Calculations on the aqueous cleavage of the Si-O bond of Si(OH)F2-OSiH3 (a cluster model of SiO2) by NH2OH (by its O) (3 further explicit waters, etchant at 1 mol/L, associative path) with ωB97M-V/SMD//B3LYP-D4 (remark: this method missed its lab check) yield a complexation free energy at 25 °C (reactant complex minus separated reactants) of 10.4 kJ/mol, a G_rel of the 1st TS (forming Si–O bond, 25 °C, zero at separated reactants) of 20.7 kJ/mol, a G(first intermediate, adduct) − G(separated reactants) at 25 °C of -2.0 kJ/mol, a Gibbs free energy of TS2 (Si–O bond formation) relative to the separated reactants at 25 °C of 34.8 kJ/mol, a ΔG of the second intermediate vs. separated reactants (adduct, 25 °C) of 26.8 kJ/mol and a G_rel of the 3rd TS (3 H transfers, T = 25 °C, separated reactants as reference) of 57.1 kJ/mol.
Calculations on the band of the bend of SiH bonded to Ge and two Si (2 modes per cell) at the reacting site after the step SiH4(g) → SiH3* + H* (at two bonded surface atoms (bare Ge and bare Ge)) on Si(110) slab with H atoms on the remaining surface sites (cell covering 1.3 square nanometres) with PBEsol (remark: not checked against measurements; the product may have lower forms) yield an integrated IR absorption intensity per cell, polarised along the surface normal of 1.2 km/mol.